With r²SCAN+rVV10, we obtain for the reaction AlCl* + F* + HCl(g) → AlCl2* + HF(g) at a top Al atom (originally bonded to 2 O and 2 F) on amorphous Al<sub>2</sub>O<sub>3</sub> with 7.2 F/nm² (1.11 nm² cell) (remark: not checked against measurements; a state may be metastable; one patch of a glass that a learned potential made; the surface is metastable, as it has a lower form) a reaction energy of the ligand's uptake of 0.41 eV.